DFT results

Task: estimate the SCAN result for tetragonal Ti4TaGe5 (P4/mmm, No. 123).
Answer: density of electronic states g(E) within roughly 0.2 eV on either side of the Fermi level 0.572 states/eV per atom

Q: What does WC give for PbMnCdF6 (P312)?
A: The average volume per atom is 16.1 Å³/atom.

Q: What does MS2 give for CaRhO6Br (P312)?
A: The effective mass of electrons is 1.55 m0.

Q: What does hybrid DFT (HSE06) give for monoclinic ordered Si0.5Ge2.5N4 (Pm, No. 6)?
A: The average volume per atom is 11.9 Å³/atom.

Task: estimate the optB88-vdW result for tetragonal Rb4HfS4 (I-42m, No. 121) (at 1 GPa).
Answer: computed band gap Eg 2.25 eV

Q: What does DFT (PBEsol) give for HfSn2 (Cmcm)?
A: The average volume per atom is 22.1 Å³/atom.

Q: What does PET-MAD-S 1.6 (machine-learned potential) give for In4GaP3As2 (Cm)?
A: The elastic Debye temperature θD is 280.5 K.

Task: estimate the r2SCAN+D4 result for monoclinic C5H8NO3PS (P2_1/c, No. 14) (remark: doubtful).
Answer: effective mass of electrons 8.18 m0